SrSnAs2 (I-42d) was studied in HSE06+D3, where its calculated Eg equals 0.86 eV. Within r2SCAN, the Os4AlSi3 (01-12) surface (R3) is found to have a surface energy σ of 2.54 J/m2. Within r2SCAN, ThSiH2 (P3m1) is found to have a B0 of 85 GPa. PtS2 (P-3m1) was studied in vdW-DF-cx, where its density equals 8.17 g/cc and its energy above the convex hull of competing phases equals -105 meV atom⁻¹. As measured, it has a density of 7.85 g/cm³ (hexagonal, 298 K). Within r2SCAN+rVV10, Ba5Pd4Cu4 (Pmma) is found to have a density of 6.70 g/cc, an energy above the convex hull of competing phases of 53 meV atom⁻¹, a crystal binding energy relative to isolated atoms of 3.80 eV/atom and a total density of states (TDOS) at EF of 0.36 per eV per atom. Within r2SCAN, CsAsO3 (Pna2_1) is found to have a magnetic moment per atom of 0.00 μB/atom. Within HSE06, half-Heusler VCoGe is found to have a calculated minimum direct band gap of 2.13 eV. Within derived from AMSET without the carriers' screening of phonons (r2SCAN's bands fitted to HSE06's, with spin-orbit coupling), and from the phonons' Boltzmann equation (r2SCAN), LiTiPtIn (F-43m) (temperature: 300) is found to have a maximum p-type thermoelectric figure of merit at 600 K (κL scaled from 300 K) of 1.14. Within r2SCAN, V2ReMn (P4/mmm) is found to have a B0 of 154 GPa. Within r2SCAN, BeAlAsTe (R3m) is found to have a volume of 22.8 Å³ per atom. Within r2SCAN with independent particles and HSE06's gap, at long wavelengths, ZnSnO2 (Pca2_1) is found to have a zero-frequency birefringence at the independent-particle level of 0.035 and a static refractive index in the independent-particle approximation of 2.13. Nb2Ge (I4/mcm) was studied in isotropic Eliashberg theory in PBEsol, where its superconducting critical temperature Tc from the isotropic Eliashberg equations equals 3.8 K. Experimentally, Nb2Ge (phase not stated) has a superconducting temperature of 1.9 K. Within r2SCAN, with independent particles, TaV2Si6 (C222) (gap: HSE06, wavelength: 365, period: 100, width: 30, height: 150) is found to have a real part of the film's complex refractive index at 365 nm of 3.98 and an extinction coefficient k of the film at 365 nm of 2.13. Within Boltzmann equation in r2SCAN+U, Ag2BiNi2V3O12 (I4_1/acd) (temperature: 300) (remark: without scattering by spins) is found to have an orientation-averaged phonon thermal conductivity at T = 300 K from r²SCAN+U Boltzmann transport calculations of 1.08 W/(m K), a κ_lat along the lowest-conductivity axis (T = 300 K, BTE, r²SCAN+U) of 1.06 W/(m K) and a r2SCAN+U Boltzmann-transport phonon thermal conductivity anisotropy factor (highest/lowest direction) at T = 300 K of 1.03. Mn6Al5Si6 (I4mm) was studied in HSE06, where its calculated Eg equals 0.35 eV. Within r2SCAN, LaRuRhB2 (F222) is found to have a density of 8.00 g/cc, a crystal binding energy relative to isolated atoms of 6.33 eV/atom and a total density of states (TDOS) at EF of 0.246 per eV per atom. Within Boltzmann equation in r2SCAN+U, Cu2Ta3NbO11 (Cc) (temperature: 300) is found to have a κl,avg at T = 300 K from r²SCAN+U of 2.12 W/(m K), an average frequency-normalised phonon broadening at 300 K at the r2SCAN+U level of 3.1 % and a proportion of κ_lat due to intermode phonon tunnelling at 300 K (Boltzmann transport, r²SCAN+U) of 32.18 %. Within r2SCAN+rVV10, K3SrHf2W2O12 (P-4m2) is found to have a ΔHf of -2.94 eV/atom. The (210) surface of TiCuGe (Pnma) was studied in r2SCAN+rVV10, where its vacuum work function equals 4.62 eV. Li4Al3NbO8 (P3m1) was studied in r2SCAN, where its magnetic moment per atom equals 0.00 μB/atom. the β′-molybdenum trioxide (001) surface was studied in r2SCAN, where its surface energy σ equals 0.29 J/m2. Ra6IrPt (R3) was studied in r2SCAN, where its shear elastic modulus equals 5 GPa and its Young's modulus E equals 13 GPa. BeNiO3 (P6_3/mmc) was studied in r2SCAN+U, where its shear elastic modulus equals 58 GPa and its Young's modulus E equals 143 GPa. ditantalum boride (I4/mcm) was studied in r2SCAN, where its shear elastic modulus equals 193 GPa and its Young's modulus E equals 465 GPa. Be5PtTe6 (P4_2/mmc) was studied in r2SCAN, from the elastic constants, where its polycrystalline longitudinal sound velocity equals 4.22 km s⁻¹, its S-wave velocity VS of the polycrystalline aggregate equals 2.31 km s⁻¹ and its Debye characteristic temperature from elastic data equals 267 K. titanium difluoride (P6_3/mmc) was studied in optB86b-vdW, where its magnetic moment per atom equals 0.00 μB/atom. Within HSE06, AlGe2P (Pmm2) (temperature: 300) is found to have an average isotopically pure lattice thermal conductivity at 300 K (BTE, HSE06) of 29.16 W/(m K), a four-phonon scattering fraction for heat-carrying phonons at 300 K (BTE, HSE06) of 7.4 %, a Λ50 at 300 K (phonon BTE, HSE06) of 194.5 nm and a relative increase in HSE06 κph at T = 300 K with all elements monoisotopic of 8.4 %. Na3Li2Cu3Ti4O12 (P-62m) was studied in r2SCAN+U, where its calculated minimum direct band gap equals 2.23 eV. Within r2SCAN+rVV10, Ba4Bi3TeO12 (R-3) is found to have a volume of 16.4 Å³ per atom. Nb4C3S2 (P-3m1) was studied in vdW-DF3-opt2, where its ΔHf equals -0.83 eV/atom. Ba5Bi6O18 (R3m) was studied in r2SCAN, where its ΔHf equals -1.80 eV/atom. Within r2SCAN+rVV10, Cs2CdSn (P42/m) is found to have a shear elastic modulus of 4 GPa and a Young's modulus E of 12 GPa.